First-principles data

A Ru atom (in a molecule with no bond to the surface; bonded to 10 C) of intact adsorbed (2,4-dimethylpentadienyl)(ethylcyclopentadienyl)ruthenium on SiO₂ (amorphous, 4.1 surface OH per nm²) (0.69 nm⁻² coverage) was studied in r2SCAN+rVV10 (remark: one small patch, and a learned potential made the glass; the surface is metastable, as it has a lower form), where its shortest bond length Ru-C equals 2.17 Å, its longest bond length Ru-C equals 2.24 Å and its height above the adsorbate-free surface's top heavy atom equals 1.4 Å.
A Ru atom (bonded to 9 C, and to Si of the surface) of intact adsorbed RuCp2 on bare Si(100) slab with p(2×2) dimer buckling (0.85 nm⁻² coverage) was studied in r2SCAN+rVV10 (remark: partly dissociated, with a bond stretched by over 18%), where its shortest bond length Ru-C equals 2.13 Å, its longest bond length Ru-C equals 2.26 Å, its bond length Ru-Si (to the surface) equals 2.40 Å and its height above the adsorbate-free surface's top heavy atom equals 2.2 Å.
Within r2SCAN+rVV10, a Ru atom (in C8H10O2Ru; bonded to 6 C, and to Ti of the surface) of the adsorbed product of the step Ru(dmbd)(CO)3 → Ru(dmbd)(CO)2* + CO* (dmbd = 2,3-dimethylbutadiene) on bare TiN(100) (coverage 0.86 per nm²) (remark: the product may have lower forms) is found to have a shortest bond length Ru-C of 1.80 Å, a longest bond length Ru-C of 2.29 Å, a bond length Ru-Ti (to the surface) of 2.76 Å and a height above the adsorbate-free surface's top heavy atom of 2.9 Å.